ZnMn<sub>2</sub>(PO<sub>4</sub>)<sub>2</sub>·H<sub>2</sub>O [P2<sub>1</sub>/c] was studied in r2SCAN+U, where its enthalpy of formation equals -2.14 eV atom⁻¹.
Within r2SCAN+rVV10, Y<sub>8</sub>Si<sub>3</sub>Te<sub>4</sub>S [R-3m] is found to have an enthalpy of formation of -1.51 eV atom⁻¹.